First-principles data

Compound; Symmetry; Method; Magnetic moment per atom [μB/atom]
RbSc₃O₅; Pnma, No. 62; r²SCAN; 0.00
TiNb2MoO10; P21; rev-vdW-DF2; 0.00